Computed values

Compound & Symmetry & Functional & Remark & Mixing energy relative to Sn$_2$Si$_3$C$_5$ and Sn$_2$Si$_3$Ge$_5$ in the P3m1 structure [meV/atom] \\
\hline
C1 Ge4 Si3 Sn2 & P3m1 & PBE & doubtful: the cell and its end members may not have kept one structure & 239.1 \\